Computed values

InGa₃P₃As (Amm2) by vdW-DF-cx → mixing energy relative to In₄P₃As and Ga₄P₃As in the Amm2 structure 34.04 meV per atom